{"formula": "near-interfacial In_i defect in an a-HfO₂/a-In₃GaZn₂O₈ stack", "case": "0.5 Å into the amorphous HfO2 from interface 1, bonded to 5 O at charge +3, bonded to 5 O + 1 Zn at charge +1, Fermi level at the VBM of amorphous In3GaZn2O8, against tetragonal In", "xc": "HSE06", "remark": "one site in one model; includes a wider rearrangement of the stack; not converged with the cell's size; a hybrid's energy for a metal is a doubtful reference; not checked against measurements", "defect formation energy E_f for q = +1 [eV]": -0.03}
{"formula": "OH adsorbed on Rh(211) already carrying 7.5 C adatoms per square nanometre", "case": "A = 1.07 nm²", "xc": "optB88-vdW//rev-vdW-DF2", "remark": "the same calculation in rev-vdW-DF2 missed its lab check on clean surfaces; the surface itself rearranges; the search may have missed a lower arrangement of the layer; may include a further rebuilding of the surface", "formation energy with H₂O(g) and H₂(g) as reference states [eV]": -0.31, "ΔΔE_ads vs. clean surface (positive = weaker binding) [eV]": 0.31}
{"formula": "Ir(CH₂CHCH)(CO)₃ on Ir(100)", "xc": "RPBE//rev-vdW-DF2", "remark": "the same calculation in rev-vdW-DF2 missed its lab check", "reaction energy to form it from solid iridium and gaseous CH₄, H₂O and H₂ [eV]": 7.06}
{"formula": "extra hydrogen atom in an interstitial position near the boundary between SiO₂ (amorphous) and MoS₂ (monolayer)", "case": "0.4 Å into the monolayer MoS2 from interface 1, bonded to 1 O at charge +1, bonded to 1 H at charge -1, Fermi level at the VBM of monolayer MoS2, against H2 molecules", "xc": "HISS", "remark": "one site in one model; includes a wider rearrangement of the stack; its depth differs with its charge; not checked against measurements", "defect formation energy E_f for q = +1 [eV]": -0.26}
{"formula": "a-InGaZnO (In:Ga:Zn = 3:1:1) with one O atom replaced by F", "case": "site: O, original bonds: In 2.10/2.18/2.23/2.40 Å, Fermi level: CBM, reference states: ½F₂ and ½O₂", "xc": "HISS", "remark": "a learned potential made the glass; not checked against measurements; one site in one model; includes a lasting rearrangement of the glass", "E^f (q = +1) [eV]": -0.51}
{"formula": "atomic H adsorbed on Al-terminated γ-TiAl(110) precovered with 3.7 CH3CH(CH3)O per nm²", "case": "A = 1.37 nm²", "xc": "r2SCAN+rVV10//rev-vdW-DF2", "remark": "the same calculation in rev-vdW-DF2 missed its lab check on clean surfaces; the search may have missed a lower arrangement of the layer; the slab's lower magnetic state isn't used", "formation energy referenced to gas-phase H₂ [eV]": -0.82, "ΔΔE_ads vs. clean surface (positive = weaker binding) [eV]": -0.18}
{"formula": "O_i near the SiO₂/Si₀.₇₅Ge₀.₂₅(110) interface, Si₀.₇₅Ge₀.₂₅ strained to Si", "case": "3.3 Å into the amorphous SiO2 from interface 1, bonded to 2 Si at charge 0, bonded to 2 Si at charge -2, Fermi level at the VBM of Si0.75Ge0.25, against O2 molecules", "xc": "HISS", "remark": "one site in one model; its rebonding leaves an atom further out short of a bond; not checked against measurements", "defect formation energy E_f for q = -1 [eV]": -1.83}
{"formula": "Al(CH₃)₂* on Al/Ni-terminated NiAl(110) precovered with 5.3 CH₃/nm²", "case": "A = 0.94 nm²", "xc": "rev-vdW-DF2", "remark": "this method missed its lab check on clean surfaces", "formation energy with Al(s), CH₄(g) and H₂(g) as reference states [eV]": 0.13, "ΔΔE_ads vs. clean surface (positive = weaker binding) [eV]": -0.08}
{"formula": "AlH(CH3) adsorbed on Al-terminated θ-CuAl2(001) precovered with 2.2 Me-amd per nm²", "case": "1.83 nm² cell, Me-amd: N,N'-dimethylacetamidinate", "xc": "rev-vdW-DF2", "remark": "this method missed its lab check on clean surfaces; the layer has a lower arrangement that the search missed", "E_form (ref. Al(s), CH₄(g)) [eV]": -0.17}
{"formula": "a Si vacancy near the interface of SiO2 on Si(001) (model 3)", "case": "3.4 Å into the Si from interface 1, at a site bonded to 4 Si, Fermi level at the VBM of Si, against Si", "xc": "HISS", "remark": "one site in one model; a nearby site is lower; a lower state of another sort isn't counted; includes a wider rearrangement of the stack; not checked against measurements", "defect formation energy E_f for q = 0 [eV]": 3.96}
{"formula": "H interstitial defect in the vicinity of the monoclinic ZrO₂(001)/a-SiO₂ interface", "case": "distance 0.4 Å into a-SiO₂ from interface 1, bonding: 1 O (charge +1), 2 Zr (charge -1), EF = VBM of m-ZrO₂, referenced to H₂ molecules", "xc": "r²SCAN", "remark": "one site in one model; not checked against measurements", "defect formation energy E_f for q = +1 [eV]": -2.96}
{"formula": "vacant O site near the interface of orthorhombic-phase Hf₀.₅Zr₀.₅O₂(100) on amorphous Al₂O₃", "case": "2.8 Å into the orthorhombic Hf0.5Zr0.5O2 from interface 2, at a site bonded to 2 Hf + 2 Zr, Fermi level at the VBM of orthorhombic Hf0.5Zr0.5O2, against O2 molecules", "xc": "HISS", "remark": "one site in one model; not checked against measurements", "defect formation energy E_f for q = +2 [eV]": -2.54, "defect formation energy E_f for q = +1 [eV]": 1.90, "defect formation energy E_f for q = 0 [eV]": 6.48, "defect formation energy E_f for q = -1 [eV]": 12.41, "defect formation energy E_f for q = -2 [eV]": 18.66}